Simulation summary

Within MS-PBEl, the (010) surface of PbCd3Se2Te2 in Amm2 (5.0 Å film) is found to have an electron affinity (EA) of 4.05 eV.
A neutral S vacancy (next to 3 Zr) in a sheet of Zr3TiS8 (36-atom cell) was studied in HISS (remark: doubtful), where its electron affinity (EA) equals 5.20 eV.
Within N12, the (11-20) surface of In4N3As in P3m1 (3.7 Å film) is found to have an electron affinity (EA) of 3.62 eV.
Within HISS, a two-dimensional (2D) nanosheet of TeAsCl in P3m1, No. 156 (2 layers) (remark: doubtful) is found to have an electron affinity (EA) of 3.28 eV.
The (100) face of Mg3ZnO4 (magnesium zinc oxide) in Imm2, No. 44 (8.7 Å film) was studied in HSE06, where its electron affinity (EA) equals 2.18 eV.
Within HSE12s, KBiSSe (11-20) in R3m, No. 160 (4.2 Å film) is found to have an electron affinity (EA) of 2.08 eV.
In2Ga2S3Se3 (100) in C2, No. 5 (4.8 Å film) was studied in mBEEF, where its electron affinity (EA) equals 5.24 eV.
Mg5SSe4 (010) in Immm, No. 71 (10.8 Å film) was studied in HLE17, where its electron affinity (EA) equals 3.77 eV.
Within r2SCAN, the (010) surface of KH2N in P21212 (10.5 Å film) is found to have an electron affinity (EA) of 0.69 eV.
LaRuSbO6 (11-20) in P312, No. 149 (10.5 Å film) was studied in r2SCAN, where its electron affinity (EA) equals 4.73 eV.
Within PBEsol, the (100) face of KPdH (potassium palladium hydride) in Cmcm, No. 63 (10.9 Å film) is found to have an electron affinity (EA) of 2.41 eV.
Within HSE06+D3(BJ), a sheet of SbTeCl in P3m1 (1 layer) (remark: doubtful) is found to have an electron affinity (EA) of 5.02 eV.